β-Ga2O3 (C2/m), Tc on Ga's site, charge +2, spin 1, on the Ga site with 6 O at a mean 2.00 Å, about C1 symmetry, nucleus: Ga with 6 O at 1.91 to 2.18 Å, 3.17 Å from the atom with the most spin | HSE06 | e²qQ/h for ⁶⁹Ga 12.9 MHz | η 0.69 | Voronoi atomic spin population ρ 0.006 electrons | l = 0 projected spin population in the atom's PAW sphere 0.003 electrons | spin-up minus spin-down p occupation in the atom's PAW sphere 0.003 electrons | d-orbital spin population in the atom's PAW sphere 0.001 electrons
gas-phase OA reaction Ir(acac)(cod) + CH3CH2I ⟶ Ir(C2H5)I(acac)(cod), acac: acetylacetonate, cod: 1,5-cyclooctadiene | transition-state theory with Eckart tunneling on r²SCAN-D4//ωB97X-D3(BJ) (remark: the same calculation in ωB97M-V missed its lab check on rates; may be far slower at low pressure; backside and radical paths weren't searched) | common logarithm of the high-pressure limiting rate coefficient in cm³ molecule⁻¹ s⁻¹ at 100 °C -31.0 | common logarithm of the high-pressure limiting rate coefficient in cm³ molecule⁻¹ s⁻¹ at 200 °C -27.8 | common logarithm of the high-pressure limiting rate coefficient in cm³ molecule⁻¹ s⁻¹ at 300 °C -25.6 | common logarithm of the high-pressure limiting rate coefficient in cm³ molecule⁻¹ s⁻¹ at 400 °C -24.1
a-InGaZnO4 surface at a coverage of 6.9 OH/nm², band of the bend of OH bonded to Ga (one mode per cell) at the reacting site before the step O-H* + O-SiMe2(NMe2)* → (O)2SiMe2* + HNMe2 (earlier: SiMe2(NMe2)2 binds at O-H and loses NMe2 as HNMe2), cell area 1.2 nm² | r²SCAN+rVV10 (remark: such values missed their lab check in r2SCAN+rVV10; one small patch, and a learned potential made the glass) | harmonic frequency ω 835 cm⁻¹
vapor-phase ligand metathesis of BBr3 with Al(C2H5)3 giving BBr2CH2CH3 and Al(C2H5)2Br | ωB97X-D3(BJ) | molar activation entropy from infinitely separated reactants along the singlet reaction path at 1 bar and 298 K -191.3 J/(mol K) | ZPE contribution to ΔH‡ relative to the separated reactants on the singlet surface 6.3 kJ/mol
In-Ga-Zn oxide (amorphous, 4:1:1 metal atomic ratio), O atom (bonded to 2 In and 1 Zn; 3.60 Å from the defect) at interstitial H (charge -1; as H on metal; nearest metals Zn at 1.6 Å, In at 1.9 Å, Ga at 2.8 Å, In at 2.9 Å and Ga at 3.0 Å) | LAK on r²SCAN geometries (remark: such values missed their lab check; a learned potential made the glass; usually not the lowest form at this charge; includes a lasting rearrangement of the glass) | C_Q(¹⁷O) 5.25 MHz
Hf0.5Zr0.5O2:Pr (Pca2₁, 6.25% cation-site substitution, 1.56% of O sites vacant for charge balance), zero stress, single Hf15Zr15Pr2O63 SQS cell, homogeneous polarization switching with polar and spacer layers interchanged | r²SCAN+rVV10 (remark: not checked against measurements) | energy of the switched state relative to the initial state, with the dopant sites unchanged 25.7 meV per formula unit | spontaneous polarization Ps (half the switched charge along c) 47.4 μC/cm2
6-cation-layer rutile (P42/mnm) TiO2(101) slab in vacuum, 2×1 cell with per-face substitution 1 × (3 O ⟶ 2 N), 50 Å² cell area | r²SCAN on r²SCAN+rVV10 geometries (remark: not checked against measurements; these methods wrongly put other TiO2 phases below rutile) | relative energy with respect to bulk rutile (P42/mnm) and isolated NH3 and H2O molecules at 0 K 591.2 meV per cation
monoclinic HfO2 (P2_1/c, no. 14), Ta substitutional on Hf adjacent to a S substitutional on O, charge 0, spin 1/2, on the O site with 3 Hf at a mean 2.08 Å, about C1 symmetry, nucleus: O with 1 Ta at 2.11 Å and 3 Hf at 2.15 to 2.24 Å, 2.11 Å from the atom with the most spin | DD-PBE0 on HSE06 geometries | ¹⁷O Fermi contact term -0.53 MHz | anisotropic part b of the ¹⁷O hyperfine interaction (A∥ = a_iso + 2b) -3.05 MHz | ¹⁷O NQCC 0.97 MHz | Voronoi atomic spin population ρ 0.028 electrons
Si0.5Ge0.5(100), with OH on each dimer's Si and H on its Ge, on alternate sides of the row, etch step (*Ge)2(*GeH)Si(OH) + HF(g) → (*Ge)2SiF(OH) + *GeH2 (HF breaking the Si-Ge dimer bond), at the Si that starts bonded to O at 1.66, Ge at 2.39, Ge at 2.39 and Ge at 2.46 Å, whose 2.46 Å bond breaks, 1.22 nm² cell | r²SCAN+rVV10 (remark: one random arrangement of the alloy) | change in the slab's outward dipole per simulation cell on going from the unreacted surface to the saddle point -0.08 e Å | Hirshfeld charge on the reacting Ge atom at the transition state -0.02 e | Hirshfeld charge on the reacting Si atom at the transition state 0.26 e | Hirshfeld charge on the reacting F atom at the transition state -0.14 e | Hirshfeld charge on the reacting H atom at the transition state 0.08 e | outward supercell dipole with surface-bound products minus that of the starting surface -0.07 e Å
Si3N4 on the polar faces of GaN, N atom (bonded to 3 Si at 1.72 to 1.73 Å; 2.8 Å from the defect's centre; 3.5 Å into the amorphous Si3N4 from the interface at the Ga face (0001) of GaN) at an N vacancy (charge +3; 5.1 Å into the amorphous Si3N4 from the interface at the Ga face (0001) of GaN) in a stack | PBEsol ΔSCF on HSE06 geometries (remark: atoms' shifts narrowly missed their lab check; one small model of the interface; includes a wider rearrangement of the stack; a lower structure may be missing) | XPS binding-energy shift of N 1s from the same atom's defect-free value 1.04 eV | contribution of initial-state effects to the nitrogen 1s XPS shift compared with the same atom without the defect 1.14 eV | N 1s chemical shift due to final-state effects, relative to the same atom in the defect-free system -0.10 eV
hydroxylated wurtzite ZnO(0001) with 5.6 bridging OH per nm², etch step *Zn + *OH + HF(g) + NH3(g) → *Zn-F + H2O(g) + NH3(g) (HF turning OH into H2O, with NH3 as the proton's relay), 1.08 nm² surface cell | r²SCAN+rVV10 (remark: the polar slab has an unscreened field) | zero-point vibrational energy (ZPVE) correction to the coadsorption energy of the two unreacted molecules 0.15 eV | zero-point energy correction to the reaction energy from separated reactants to separated products 0.01 eV
2H-WSe2 (P6_3/mmc, no. 194), Re substitutional on W adjacent to a P substitutional on Se, 2H polytype, at the measured lattice, charge 0, Cs symmetry, local vibrational mode: the 2nd highest of 3 | r2SCAN | harmonic frequency ω 342 cm⁻¹